DFT results

HSE06-D3(BJ)//r2SCAN+rVV10 with a ωB97M-V cluster correction predicts that the reaction O-AlMe2* + H2O2 → O-AlMe(OOH)* + CH4 (co-reactant's ligand exchange; following O-H* + AlMe3 → O-AlMe2* + CH4; the grafted Al is bonded to one O and one OH of the surface) on (101) surface of α-cristobalite SiO$_{2}$ with 4.9 Q³ silanols per nm² (computational cell spanning 1.63 nm^2) (remark: r2SCAN+rVV10 missed its lab check on barriers) has an activation barrier (from the adsorbed state) of 1.01 eV, a transition-state energy (relative to the separated reactants) of 0.25 eV and a reverse barrier (from the adsorbed products) of 1.33 eV.